Computed values

YAg<sub>2</sub>KBr<sub>6</sub> in R3, No. 146 by r2SCAN+rVV10 -> energy separation ΔE to the next valence band 0.00 eV
Rb3HTe2O8 in C2/m by DFT (r2SCAN) -> energy separation ΔE to the next valence band 0.04 eV
Al<sub>22</sub>Mg<sub>7</sub>O<sub>40</sub> in Cm, No. 8 by DFT (r2SCAN) -> energy separation ΔE to the next valence band 0.21 eV
C12H8INO2 in Fdd2 by r2SCAN+rVV10 -> energy separation ΔE to the next valence band 0.00 eV
C<sub>7</sub>H<sub>7</sub>BrO<sub>2</sub> in P2<sub>1</sub>, No. 4 by r2SCAN+rVV10 -> energy separation ΔE to the next valence band 0.00 eV
CsAgTiO3 in C2/c by DFT (r2SCAN) -> energy separation ΔE to the next valence band 0.66 eV
C<sub>3</sub>H<sub>5</sub>N<sub>9</sub>O<sub>4</sub> in P2<sub>1</sub>/m, No. 11 by r2SCAN+rVV10 -> energy separation ΔE to the next valence band 0.15 eV
zinc tetrafluoroborate in C2/m, no. 12 by r2SCAN+rVV10 -> energy separation ΔE to the next valence band 0.00 eV
MgGeB<sub>2</sub>O<sub>6</sub> in R-3, No. 148 by DFT (r2SCAN) -> energy separation ΔE to the next valence band 0.00 eV
C<sub>2</sub>H<sub>10</sub>BGa in P2<sub>1</sub>2<sub>1</sub>2<sub>1</sub>, No. 19 by r2SCAN+rVV10 -> energy separation ΔE to the next valence band 0.00 eV
VCs<sub>2</sub>SeS<sub>2</sub> in C2/m, No. 12 by r2SCAN+rVV10 -> energy separation ΔE to the next valence band 1.04 eV
BeKP<sub>3</sub>O<sub>9</sub> in P2<sub>1</sub>2<sub>1</sub>2<sub>1</sub>, No. 19 by DFT (r2SCAN) -> energy separation ΔE to the next valence band 0.00 eV
LaYS2F2 in P4mm by DFT (r2SCAN) -> energy separation ΔE to the next valence band 0.00 eV
F<sub>8</sub>Hg<sub>2</sub>RbSc in #2 by DFT (r2SCAN) -> energy separation ΔE to the next valence band 0.14 eV
SrBa<sub>2</sub>BN<sub>3</sub> in P4/mmm, No. 123 by DFT (r2SCAN) -> energy separation ΔE to the next valence band 0.75 eV
C<sub>12</sub>H<sub>10</sub>Cl<sub>2</sub>N<sub>2</sub>Zn in P-1, No. 2 by r2SCAN+rVV10 -> energy separation ΔE to the next valence band 0.37 eV
Sn<sub>2</sub>GeF<sub>6</sub> in P-1, No. 2 by DFT (r2SCAN) -> energy separation ΔE to the next valence band 0.29 eV
Pb2TeBr2 in P-3m1 by r2SCAN+rVV10 -> energy separation ΔE to the next valence band 0.39 eV
C<sub>4</sub>H<sub>8</sub>F<sub>4</sub>O<sub>2</sub>Te in C2/c, No. 15 by r2SCAN+rVV10 -> energy separation ΔE to the next valence band 0.53 eV
C10H5FO3 in P-1 by r2SCAN+rVV10 -> energy separation ΔE to the next valence band 0.08 eV
Li3Pb2PaSe6 in C2/m by r2SCAN+rVV10 -> energy separation ΔE to the next valence band 0.61 eV
CuSmBaTeSe<sub>2</sub> in Cmcm, No. 63 by r2SCAN+rVV10 -> energy separation ΔE to the next valence band 0.08 eV
ordered Cs<sub>1.5</sub>Na<sub>0.5</sub>HgH<sub>4</sub> in P-3m1, No. 164 by DFT (r2SCAN) -> energy separation ΔE to the next valence band 0.01 eV
Sr2HgI4 in R-3m by r2SCAN+rVV10 -> energy separation ΔE to the next valence band 0.71 eV
ZrAuRbS<sub>3</sub> in P2<sub>1</sub>/m, No. 11 by r2SCAN+rVV10 -> energy separation ΔE to the next valence band 0.87 eV
CsCuCl6 in P-1 by r2SCAN+rVV10 -> energy separation ΔE to the next valence band 0.40 eV
SnHgBaS<sub>4</sub> in Pnn2, No. 34 by r2SCAN+rVV10 -> energy separation ΔE to the next valence band 0.00 eV
Al<sub>2</sub>MgTe<sub>4</sub> in I-42m, No. 121 by r2SCAN+rVV10 -> energy separation ΔE to the next valence band 0.00 eV
TiTl<sub>3</sub>Cl<sub>7</sub> in Cm, No. 8 by r2SCAN+rVV10 -> energy separation ΔE to the next valence band 0.30 eV
C<sub>14</sub>H<sub>19</sub>NO<sub>5</sub>S in P2<sub>1</sub>, No. 4 by r2SCAN+rVV10 -> energy separation ΔE to the next valence band 0.00 eV
K<sub>3</sub>AcB<sub>2</sub>O<sub>6</sub> in P-3m1, No. 164 by DFT (r2SCAN) -> energy separation ΔE to the next valence band 0.10 eV
ZnSr<sub>2</sub>H<sub>6</sub> in P-3m1, No. 164 by DFT (r2SCAN) -> energy separation ΔE to the next valence band 1.58 eV